Simulation summary

formula & symmetry & case & method & remark & result \\
\hline
alpha-quartz SiO2 & P3221 & F on O's site next to a vacancy of O, charge +1 & r²SCAN & such values missed their lab check; the frozen core may make Si's shifts 10 to 20% too large & initial-state Si 2p core-level binding energy shift relative to the pristine crystal for an atom 0.8 Å from the defect center 1.88 eV; initial-state Si 2p core-level binding energy shift relative to the pristine crystal for an atom 2.2 Å from the defect center 1.07 eV; initial-state Si 2p core-level binding energy shift relative to the pristine crystal for an atom 2.8 Å from the defect center 2.00 eV; initial-state Si 2p core-level binding energy shift relative to the pristine crystal for an atom 3.6 Å from the defect center 0.89 eV \\
4H-silicon carbide & - & Cl$_{C}$–N$_{C}$ pair, 4H polytype, 0 charge state, C site with 4 Si neighbors at 1.88–1.90 Å & r²SCAN & such values missed their lab check; the frozen core may make Si's shifts 10 to 20% too large & initial-state Si 2p core-level binding energy shift relative to the pristine crystal for an atom 1.8 Å from the defect center 0.05 eV; silicon 2p initial-state chemical shift in binding energy, referenced to the perfect lattice, for the atom with the 4th highest value among 4 distinct kinds lying 2.5 Å from the centre of the defect 0.38 eV; initial-state Si 2p core-level shift (CLS, binding-energy scale) from the perfect lattice for one atom in the shell 2.5 Å from the defect center, ranked 3rd of the shell's 4 site classes by decreasing value 0.44 eV; Si 2p BE shift vs. defect-free bulk in the initial-state approximation (single atom 2.5 Å from the defect centre, 2nd highest in value of 4 environments at this distance) 0.94 eV; initial-state Si 2p ΔBE referenced to the defect-free host (1 atom, distance to defect center 2.5 Å, algebraic maximum over 4 nonequivalent sites at that distance) 1.01 eV; initial-state Si 2p core-level binding energy shift relative to the pristine crystal for an atom 3.7 Å from the defect center -0.20 eV \\
zinc-blende SiGe & - & Zn$_{Si}$ defect, atomically ordered alloy, defect with charge q = -2 & r²SCAN & such values missed their lab check; one k-point can split like atoms by about 0.3 eV; the frozen core may make Si's shifts 10 to 20% too large & initial-state chemical shift of the Si 2p binding energy with respect to the defect-free host, averaged over 12 atoms located 3.9 Å from the center of the defect -0.58 eV \\
β-silicon nitride & - & O$_{N}$–Si$_{N}$ pair, net charge -2, at the N lattice position having 3 Si atoms 1.73 to 1.74 Å away & r²SCAN & such values missed their lab check; the frozen core may make Si's shifts 10 to 20% too large & initial-state Si 2p core-level binding energy shift relative to the pristine crystal for an atom 1.2 Å from the defect center -2.09 eV; initial-state Si 2p core-level binding energy shift relative to the pristine crystal for an atom 1.3 Å from the defect center -4.63 eV; initial-state Si 2p core-level binding energy shift relative to the pristine crystal for an atom 2.2 Å from the defect center -2.08 eV; silicon 2p initial-state core-level shift (CLS) in binding energy with respect to the pristine crystal, for the one atom with the lower value among 2 inequivalent types 2.6 Å from the center of the defect -1.89 eV; initial-state Si 2p core-level binding energy shift relative to the pristine crystal for an atom 2.6 Å from the defect center (higher value of 2 inequivalent site types at that distance) -1.16 eV; initial-state Si 2p core-level binding energy shift relative to the pristine crystal for an atom 3.2 Å from the defect center -1.54 eV \\
diamond cubic Si & Fd-3m & B on Si's site next to S on Si's site, charge +1 & r²SCAN & such values missed their lab check; one k-point can split like atoms by about 0.3 eV; the frozen core may make Si's shifts 10 to 20% too large & initial-state chemical shift of the Si 2p binding energy with respect to the defect-free host, averaged over 3 atoms located 2.7 Å from the center of the defect 0.21 eV; initial-state chemical shift of the Si 2p binding energy with respect to the defect-free host, averaged over 3 atoms located 3.1 Å from the center of the defect 1.21 eV; initial-state chemical shift of the Si 2p binding energy with respect to the defect-free host, averaged over 2 atoms located 3.9 Å from the center of the defect 0.25 eV; initial-state chemical shift of the Si 2p binding energy with respect to the defect-free host, averaged over 5 atoms located 4.0 Å from the center of the defect 0.38 eV; initial-state chemical shift of the Si 2p binding energy with respect to the defect-free host, averaged over 3 atoms located 4.7 Å from the center of the defect 0.19 eV; initial-state chemical shift of the Si 2p binding energy with respect to the defect-free host, averaged over 3 atoms located 5.1 Å from the center of the defect 0.32 eV \\
HfSiO4 & I41/amd & F on O's site next to interstitial H, charge 0 & r²SCAN & such values missed their lab check; the frozen core may make Si's shifts 10 to 20% too large & initial-state Si 2p core-level binding energy shift relative to the pristine crystal for an atom 1.5 Å from the defect center -0.34 eV; initial-state Si 2p core-level binding energy shift relative to the pristine crystal for an atom 3.4 Å from the defect center 0.03 eV \\
sinoite (disilicon dinitride oxide) & - & B$_{Si}$–H$_{i}$ pair, in the q = 0 charge state & r²SCAN & such values missed their lab check & initial-state Si 2p core-level binding energy shift relative to the pristine crystal for an atom 3.8 Å from the defect center -0.15 eV; initial-state N 1s core-level binding energy shift relative to the pristine crystal for an atom 3.8 Å from the defect center 0.01 eV; initial-state O 1s core-level binding energy shift relative to the pristine crystal for an atom 3.9 Å from the defect center 0.12 eV; initial-state N 1s core-level binding energy shift relative to the pristine crystal for an atom 4.2 Å from the defect center -0.13 eV \\